Calculated properties

| Formula | Space group | Method | Mean atomic volume [Å3/atom] |
|---|---|---|---|
| ZnY$_{8}$Se$_{4}$S$_{3}$ | R$\bar{3}$m | r²SCAN | 23.1 |